Simulation summary

Within r2SCAN, Na2MgSi5O12 clinopyroxene is found to have a highest principal lattice thermal conductivity (LTC) at 300 K from an r2SCAN phonon BTE calculation of 7.52 W/m·K, a phonon mean free path at which the normalized cumulative κL reaches 0.5 (BTE with r2SCAN, T = 300 K) of 30.0 nm, a direction-averaged phonon thermal conductivity of the isotopically pure crystal at 300 K from the Boltzmann transport equation with r2SCAN of 5.64 W/m·K and a 4ph scattering rate Γ_4ph normalised by the total rate for heat-carrying modes at 300 K (BTE with r2SCAN force constants) of 7 %. rhombohedral K1 O2 Sc1 in #166 (temperature: 300) was studied in r2SCAN, where its highest principal lattice thermal conductivity (LTC) at 300 K from an r2SCAN phonon BTE calculation equals 11.31 W/m·K, its minimum over directions of the lattice thermal conductivity κl at 300 K from r2SCAN Boltzmann transport equals 7.18 W/m·K, its ratio of maximum to minimum directional lattice thermal conductivity at 300 K from the Boltzmann transport equation with the r2SCAN functional equals 1.58, its direction-averaged phonon thermal conductivity of the isotopically pure crystal at 300 K from the Boltzmann transport equation with r2SCAN equals 10.01 W/m·K, its mean phonon Γ/ω at 300 K (r2SCAN BTE) equals 1.9 % and its phonon mean free path at which the normalized cumulative κL reaches 0.5 (BTE with r2SCAN, T = 300 K) equals 15.9 nm. Within r2SCAN, orthorhombic Lu2 O4 Pt1 in #64 (temperature: 300) is found to have a highest principal lattice thermal conductivity (LTC) at 300 K from an r2SCAN phonon BTE calculation of 22.46 W/m·K, a direction-averaged phonon thermal conductivity of the isotopically pure crystal at 300 K from the Boltzmann transport equation with r2SCAN of 17.27 W/m·K, a 4ph scattering rate Γ_4ph normalised by the total rate for heat-carrying modes at 300 K (BTE with r2SCAN force constants) of 4 % and a phonon mean free path at which the normalized cumulative κL reaches 0.5 (BTE with r2SCAN, T = 300 K) of 46.4 nm. Within r2SCAN, tetragonal Cu1 Ga1 Ge2 P4 in #111 (temperature: 300) is found to have a highest principal lattice thermal conductivity (LTC) at 300 K from an r2SCAN phonon BTE calculation of 58.10 W/m·K, a minimum over directions of the lattice thermal conductivity κl at 300 K from r2SCAN Boltzmann transport of 53.90 W/m·K, a ratio of maximum to minimum directional lattice thermal conductivity at 300 K from the Boltzmann transport equation with the r2SCAN functional of 1.08, a direction-averaged phonon thermal conductivity of the isotopically pure crystal at 300 K from the Boltzmann transport equation with r2SCAN of 62.61 W/m·K, a mean phonon Γ/ω at 300 K (r2SCAN BTE) of 0.6 % and a coherence fraction κC/(κP + κC) at 300 K from r2SCAN BTE calculations of 0.0 %. CdP4 in P21/c (temperature: 300) was studied in r²SCAN+rVV10, where its highest principal lattice thermal conductivity (LTC) at 300 K from an r2SCAN phonon BTE calculation equals 1.53 W/m·K, its direction-averaged phonon thermal conductivity of the isotopically pure crystal at 300 K from the Boltzmann transport equation with r2SCAN equals 1.23 W/m·K, its 4ph scattering rate Γ_4ph normalised by the total rate for heat-carrying modes at 300 K (BTE with r2SCAN force constants) equals 22 % and its phonon mean free path at which the normalized cumulative κL reaches 0.5 (BTE with r2SCAN, T = 300 K) equals 3.2 nm. tetragonal Al1 Cu2 Ga1 S4 in #82 (temperature: 300) was studied in r2SCAN, where its highest principal lattice thermal conductivity (LTC) at 300 K from an r2SCAN phonon BTE calculation equals 8.41 W/m·K, its direction-averaged phonon thermal conductivity of the isotopically pure crystal at 300 K from the Boltzmann transport equation with r2SCAN equals 8.31 W/m·K, its 4ph scattering rate Γ_4ph normalised by the total rate for heat-carrying modes at 300 K (BTE with r2SCAN force constants) equals 13 % and its phonon mean free path at which the normalized cumulative κL reaches 0.5 (BTE with r2SCAN, T = 300 K) equals 297.4 nm. Within r2SCAN, CaSc2S4 in P21/m (temperature: 300) is found to have a highest principal lattice thermal conductivity (LTC) at 300 K from an r2SCAN phonon BTE calculation of 7.93 W/m·K, a direction-averaged phonon thermal conductivity of the isotopically pure crystal at 300 K from the Boltzmann transport equation with r2SCAN of 4.79 W/m·K, a 4ph scattering rate Γ_4ph normalised by the total rate for heat-carrying modes at 300 K (BTE with r2SCAN force constants) of 6 % and a phonon mean free path at which the normalized cumulative κL reaches 0.5 (BTE with r2SCAN, T = 300 K) of 17.0 nm. cubic In1 Li1 O8 Rh4 in #216 was studied in r2SCAN, where its highest principal lattice thermal conductivity (LTC) at 300 K from an r2SCAN phonon BTE calculation equals 29.84 W/m·K, its phonon mean free path at which the normalized cumulative κL reaches 0.5 (BTE with r2SCAN, T = 300 K) equals 121.6 nm, its direction-averaged phonon thermal conductivity of the isotopically pure crystal at 300 K from the Boltzmann transport equation with r2SCAN equals 29.91 W/m·K and its 4ph scattering rate Γ_4ph normalised by the total rate for heat-carrying modes at 300 K (BTE with r2SCAN force constants) equals 4 %. CaTaO2N in Pmc21 was studied in r2SCAN, where its highest principal lattice thermal conductivity (LTC) at 300 K from an r2SCAN phonon BTE calculation equals 4.23 W/m·K, its phonon mean free path at which the normalized cumulative κL reaches 0.5 (BTE with r2SCAN, T = 300 K) equals 19.5 nm, its direction-averaged phonon thermal conductivity of the isotopically pure crystal at 300 K from the Boltzmann transport equation with r2SCAN equals 3.92 W/m·K and its 4ph scattering rate Γ_4ph normalised by the total rate for heat-carrying modes at 300 K (BTE with r2SCAN force constants) equals 7 %. PbCl2-type BaBr2 (temperature: 300) was studied in r²SCAN+rVV10, where its highest principal lattice thermal conductivity (LTC) at 300 K from an r2SCAN phonon BTE calculation equals 0.67 W/m·K, its direction-averaged phonon thermal conductivity of the isotopically pure crystal at 300 K from the Boltzmann transport equation with r2SCAN equals 0.64 W/m·K, its 4ph scattering rate Γ_4ph normalised by the total rate for heat-carrying modes at 300 K (BTE with r2SCAN force constants) equals 16 % and its phonon mean free path at which the normalized cumulative κL reaches 0.5 (BTE with r2SCAN, T = 300 K) equals 4.6 nm. ScTaO4 in I-4m2 (temperature: 300) was studied in r2SCAN, where its highest principal lattice thermal conductivity (LTC) at 300 K from an r2SCAN phonon BTE calculation equals 16.41 W/m·K, its minimum over directions of the lattice thermal conductivity κl at 300 K from r2SCAN Boltzmann transport equals 4.72 W/m·K, its ratio of maximum to minimum directional lattice thermal conductivity at 300 K from the Boltzmann transport equation with the r2SCAN functional equals 3.48, its direction-averaged phonon thermal conductivity of the isotopically pure crystal at 300 K from the Boltzmann transport equation with r2SCAN equals 12.52 W/m·K, its mean phonon Γ/ω at 300 K (r2SCAN BTE) equals 1.9 % and its coherence fraction κC/(κP + κC) at 300 K from r2SCAN BTE calculations equals 2 %. Within r2SCAN, triclinic Li4 O7 P2 in #2 is found to have a highest principal lattice thermal conductivity (LTC) at 300 K from an r2SCAN phonon BTE calculation of 6.26 W/m·K, a phonon mean free path at which the normalized cumulative κL reaches 0.5 (BTE with r2SCAN, T = 300 K) of 55.8 nm, a direction-averaged phonon thermal conductivity of the isotopically pure crystal at 300 K from the Boltzmann transport equation with r2SCAN of 5.76 W/m·K and a 4ph scattering rate Γ_4ph normalised by the total rate for heat-carrying modes at 300 K (BTE with r2SCAN force constants) of 15 %. natrotantite (Na2Ta4O11) (temperature: 300) was studied in r2SCAN, where its highest principal lattice thermal conductivity (LTC) at 300 K from an r2SCAN phonon BTE calculation equals 2.58 W/m·K, its direction-averaged phonon thermal conductivity of the isotopically pure crystal at 300 K from the Boltzmann transport equation with r2SCAN equals 1.90 W/m·K, its 4ph scattering rate Γ_4ph normalised by the total rate for heat-carrying modes at 300 K (BTE with r2SCAN force constants) equals 27 % and its phonon mean free path at which the normalized cumulative κL reaches 0.5 (BTE with r2SCAN, T = 300 K) equals 6.4 nm. monoclinic O8 P1 Sm2 V1 in #7 (temperature: 300) was studied in r2SCAN, where its highest principal lattice thermal conductivity (LTC) at 300 K from an r2SCAN phonon BTE calculation equals 2.41 W/m·K, its direction-averaged phonon thermal conductivity of the isotopically pure crystal at 300 K from the Boltzmann transport equation with r2SCAN equals 2.18 W/m·K, its 4ph scattering rate Γ_4ph normalised by the total rate for heat-carrying modes at 300 K (BTE with r2SCAN force constants) equals 8 %, its phonon mean free path at which the normalized cumulative κL reaches 0.5 (BTE with r2SCAN, T = 300 K) equals 20.7 nm, its BTE-calculated LTC along the a axis at 300 K using r2SCAN equals 2.07 W/m·K and its lattice thermal conductivity along the b axis at 300 K (BTE, r2SCAN) equals 2.04 W/m·K. monoclinic Cs1 I5 Pt1 in #12 (temperature: 300) was studied in r²SCAN+rVV10, where its highest principal lattice thermal conductivity (LTC) at 300 K from an r2SCAN phonon BTE calculation equals 0.52 W/m·K, its minimum over directions of the lattice thermal conductivity κl at 300 K from r2SCAN Boltzmann transport equals 0.23 W/m·K, its ratio of maximum to minimum directional lattice thermal conductivity at 300 K from the Boltzmann transport equation with the r2SCAN functional equals 2.28, its direction-averaged phonon thermal conductivity of the isotopically pure crystal at 300 K from the Boltzmann transport equation with r2SCAN equals 0.35 W/m·K, its average frequency-normalised phonon broadening at 300 K from r2SCAN including dispersion interactions equals 3.8 % and its wave-like tunneling fraction of the lattice thermal conductivity at 300 K from r2SCAN with van der Waals corrections equals 19 %. Within r2SCAN, orthorhombic Ga2 N4 Ti1 Zn1 in #31 (temperature: 300) is found to have a highest principal lattice thermal conductivity (LTC) at 300 K from an r2SCAN phonon BTE calculation of 58.41 W/m·K, a direction-averaged phonon thermal conductivity of the isotopically pure crystal at 300 K from the Boltzmann transport equation with r2SCAN of 57.29 W/m·K, a 4ph scattering rate Γ_4ph normalised by the total rate for heat-carrying modes at 300 K (BTE with r2SCAN force constants) of 4 % and a phonon mean free path at which the normalized cumulative κL reaches 0.5 (BTE with r2SCAN, T = 300 K) of 321.1 nm. Within r2SCAN, YbAl2S4 in Cccm (temperature: 300) is found to have a highest principal lattice thermal conductivity (LTC) at 300 K from an r2SCAN phonon BTE calculation of 5.66 W/m·K, a minimum over directions of the lattice thermal conductivity κl at 300 K from r2SCAN Boltzmann transport of 1.55 W/m·K, a ratio of maximum to minimum directional lattice thermal conductivity at 300 K from the Boltzmann transport equation with the r2SCAN functional of 3.65, a direction-averaged phonon thermal conductivity of the isotopically pure crystal at 300 K from the Boltzmann transport equation with r2SCAN of 2.95 W/m·K, a mean phonon Γ/ω at 300 K (r2SCAN BTE) of 2.4 % and a coherence fraction κC/(κP + κC) at 300 K from r2SCAN BTE calculations of 6 %. Within r2SCAN, tetragonal Al1 As4 Cu1 Si2 in #82 (temperature: 300) is found to have a highest principal lattice thermal conductivity (LTC) at 300 K from an r2SCAN phonon BTE calculation of 32.20 W/m·K, a minimum over directions of the lattice thermal conductivity κl at 300 K from r2SCAN Boltzmann transport of 28.96 W/m·K, a ratio of maximum to minimum directional lattice thermal conductivity at 300 K from the Boltzmann transport equation with the r2SCAN functional of 1.11, a direction-averaged phonon thermal conductivity of the isotopically pure crystal at 300 K from the Boltzmann transport equation with r2SCAN of 31.58 W/m·K, a mean phonon Γ/ω at 300 K (r2SCAN BTE) of 0.5 % and a phonon mean free path at which the normalized cumulative κL reaches 0.5 (BTE with r2SCAN, T = 300 K) of 352.1 nm. Within r2SCAN, rhombohedral B2 Lu1 O6 Sc1 in #148 is found to have a highest principal lattice thermal conductivity (LTC) at 300 K from an r2SCAN phonon BTE calculation of 9.94 W/m·K, a phonon mean free path at which the normalized cumulative κL reaches 0.5 (BTE with r2SCAN, T = 300 K) of 73.4 nm, a direction-averaged phonon thermal conductivity of the isotopically pure crystal at 300 K from the Boltzmann transport equation with r2SCAN of 9.52 W/m·K and a 4ph scattering rate Γ_4ph normalised by the total rate for heat-carrying modes at 300 K (BTE with r2SCAN force constants) of 4 %. Within r2SCAN, Ruddlesden-Popper SrLa2Al2O7 in I4/mmm is found to have a highest principal lattice thermal conductivity (LTC) at 300 K from an r2SCAN phonon BTE calculation of 9.22 W/m·K, a phonon mean free path at which the normalized cumulative κL reaches 0.5 (BTE with r2SCAN, T = 300 K) of 19.7 nm, a direction-averaged phonon thermal conductivity of the isotopically pure crystal at 300 K from the Boltzmann transport equation with r2SCAN of 8.38 W/m·K and a 4ph scattering rate Γ_4ph normalised by the total rate for heat-carrying modes at 300 K (BTE with r2SCAN force constants) of 13 %. Within r2SCAN, HfTiO4 in C2/c is found to have a highest principal lattice thermal conductivity (LTC) at 300 K from an r2SCAN phonon BTE calculation of 7.81 W/m·K, a phonon mean free path at which the normalized cumulative κL reaches 0.5 (BTE with r2SCAN, T = 300 K) of 32.7 nm, a direction-averaged phonon thermal conductivity of the isotopically pure crystal at 300 K from the Boltzmann transport equation with r2SCAN of 6.61 W/m·K and a 4ph scattering rate Γ_4ph normalised by the total rate for heat-carrying modes at 300 K (BTE with r2SCAN force constants) of 5 %. sphalerite-type CdSe (temperature: 300, grain: 50) was studied in r²SCAN+rVV10, where its highest principal lattice thermal conductivity (LTC) at 300 K from an r2SCAN phonon BTE calculation equals 6.99 W/m·K, its direction-averaged phonon thermal conductivity of the isotopically pure crystal at 300 K from the Boltzmann transport equation with r2SCAN equals 7.23 W/m·K, its 4ph scattering rate Γ_4ph normalised by the total rate for heat-carrying modes at 300 K (BTE with r2SCAN force constants) equals 42 %, its phonon mean free path at which the normalized cumulative κL reaches 0.5 (BTE with r2SCAN, T = 300 K) equals 139.3 nm and its κL/κL,bulk for 50 nm grains at 300 K (r2SCAN+vdW) equals 37 %. Li4TiGeO6 in C2/c was studied in r2SCAN, where its highest principal lattice thermal conductivity (LTC) at 300 K from an r2SCAN phonon BTE calculation equals 5.07 W/m·K, its phonon mean free path at which the normalized cumulative κL reaches 0.5 (BTE with r2SCAN, T = 300 K) equals 17.1 nm, its direction-averaged phonon thermal conductivity of the isotopically pure crystal at 300 K from the Boltzmann transport equation with r2SCAN equals 4.22 W/m·K and its 4ph scattering rate Γ_4ph normalised by the total rate for heat-carrying modes at 300 K (BTE with r2SCAN force constants) equals 16 %. tetragonal Al1 O4 Ta1 in #109 (temperature: 300) was studied in r2SCAN, where its highest principal lattice thermal conductivity (LTC) at 300 K from an r2SCAN phonon BTE calculation equals 11.14 W/m·K, its minimum over directions of the lattice thermal conductivity κl at 300 K from r2SCAN Boltzmann transport equals 10.26 W/m·K, its ratio of maximum to minimum directional lattice thermal conductivity at 300 K from the Boltzmann transport equation with the r2SCAN functional equals 1.09, its direction-averaged phonon thermal conductivity of the isotopically pure crystal at 300 K from the Boltzmann transport equation with r2SCAN equals 10.85 W/m·K, its mean phonon Γ/ω at 300 K (r2SCAN BTE) equals 1.9 % and its coherence fraction κC/(κP + κC) at 300 K from r2SCAN BTE calculations equals 4 %. trigonal B2 Na1 O6 Ta1 in #163 (temperature: 300) was studied in r2SCAN, where its highest principal lattice thermal conductivity (LTC) at 300 K from an r2SCAN phonon BTE calculation equals 6.89 W/m·K, its minimum over directions of the r2SCAN lattice thermal conductivity (LTC) at 300 K equals 1.94 W/m·K, its lattice thermal conductivity anisotropy κ_max/κ_min at 300 K (r2SCAN) equals 3.5, its direction-averaged phonon thermal conductivity of the isotopically pure crystal at 300 K from the Boltzmann transport equation with r2SCAN equals 5.26 W/m·K, its mean relative phonon linewidth at 300 K (r2SCAN) equals 2.5 % and its coherence fraction κC/(κP + κC) at 300 K from r2SCAN BTE calculations equals 6 %. ErRhO3 in Pnma (temperature: 300) was studied in r2SCAN, where its highest principal lattice thermal conductivity (LTC) at 300 K from an r2SCAN phonon BTE calculation equals 3.39 W/m·K, its direction-averaged phonon thermal conductivity of the isotopically pure crystal at 300 K from the Boltzmann transport equation with r2SCAN equals 3.11 W/m·K, its 4ph scattering rate Γ_4ph normalised by the total rate for heat-carrying modes at 300 K (BTE with r2SCAN force constants) equals 28 % and its phonon mean free path at which the normalized cumulative κL reaches 0.5 (BTE with r2SCAN, T = 300 K) equals 5.5 nm. monoclinic As3 Li1 Si6 in #9 (temperature: 300, grain: 50) was studied in r2SCAN, where its highest principal lattice thermal conductivity (LTC) at 300 K from an r2SCAN phonon BTE calculation equals 19.14 W/m·K, its direction-averaged phonon thermal conductivity of the isotopically pure crystal at 300 K from the Boltzmann transport equation with r2SCAN equals 14.96 W/m·K, its 4ph scattering rate Γ_4ph normalised by the total rate for heat-carrying modes at 300 K (BTE with r2SCAN force constants) equals 10 %, its phonon mean free path at which the normalized cumulative κL reaches 0.5 (BTE with r2SCAN, T = 300 K) equals 243.0 nm, its BTE-calculated LTC along the a axis at 300 K using r2SCAN equals 16.51 W/m·K and its lattice thermal conductivity along the b axis at 300 K (BTE, r2SCAN) equals 11.32 W/m·K. tetragonal Al2 S4 Sr1 in #97 (temperature: 300) was studied in r2SCAN, where its highest principal lattice thermal conductivity (LTC) at 300 K from an r2SCAN phonon BTE calculation equals 8.31 W/m·K, its direction-averaged phonon thermal conductivity of the isotopically pure crystal at 300 K from the Boltzmann transport equation with r2SCAN equals 4.09 W/m·K, its 4ph scattering rate Γ_4ph normalised by the total rate for heat-carrying modes at 300 K (BTE with r2SCAN force constants) equals 11 % and its phonon mean free path at which the normalized cumulative κL reaches 0.5 (BTE with r2SCAN, T = 300 K) equals 8.9 nm. Within r2SCAN, tetragonal Ga1 O6 Sr2 Ta1 in #87 is found to have a highest principal lattice thermal conductivity (LTC) at 300 K from an r2SCAN phonon BTE calculation of 4.96 W/m·K, a phonon mean free path at which the normalized cumulative κL reaches 0.5 (BTE with r2SCAN, T = 300 K) of 3.1 nm, a direction-averaged phonon thermal conductivity of the isotopically pure crystal at 300 K from the Boltzmann transport equation with r2SCAN of 4.32 W/m·K and a 4ph scattering rate Γ_4ph normalised by the total rate for heat-carrying modes at 300 K (BTE with r2SCAN force constants) of 17 %. Within r²SCAN+rVV10, hexagonal Ba4 Br6 O1 in #186 (temperature: 300) is found to have a highest principal lattice thermal conductivity (LTC) at 300 K from an r2SCAN phonon BTE calculation of 0.73 W/m·K, a direction-averaged phonon thermal conductivity of the isotopically pure crystal at 300 K from the Boltzmann transport equation with r2SCAN of 0.73 W/m·K, a 4ph scattering rate Γ_4ph normalised by the total rate for heat-carrying modes at 300 K (BTE with r2SCAN force constants) of 12 % and a phonon mean free path at which the normalized cumulative κL reaches 0.5 (BTE with r2SCAN, T = 300 K) of 15.4 nm. Within r2SCAN, trigonal K2 Li1 O12 Sb3 W1 in #149 (temperature: 300) is found to have a highest principal lattice thermal conductivity (LTC) at 300 K from an r2SCAN phonon BTE calculation of 3.53 W/m·K, a minimum over directions of the r2SCAN lattice thermal conductivity (LTC) at 300 K of 0.60 W/m·K, a lattice thermal conductivity anisotropy κ_max/κ_min at 300 K (r2SCAN) of 5.9, a direction-averaged phonon thermal conductivity of the isotopically pure crystal at 300 K from the Boltzmann transport equation with r2SCAN of 2.56 W/m·K, a mean relative phonon linewidth at 300 K (r2SCAN) of 3.0 % and a coherence fraction κC/(κP + κC) at 300 K from r2SCAN BTE calculations of 10 %. tetragonal Ga1 N4 Ta1 Zn2 in #82 (temperature: 300) was studied in r2SCAN, where its highest principal lattice thermal conductivity (LTC) at 300 K from an r2SCAN phonon BTE calculation equals 47.92 W/m·K, its direction-averaged phonon thermal conductivity of the isotopically pure crystal at 300 K from the Boltzmann transport equation with r2SCAN equals 50.04 W/m·K, its 4ph scattering rate Γ_4ph normalised by the total rate for heat-carrying modes at 300 K (BTE with r2SCAN force constants) equals 5 % and its phonon mean free path at which the normalized cumulative κL reaches 0.5 (BTE with r2SCAN, T = 300 K) equals 224.3 nm.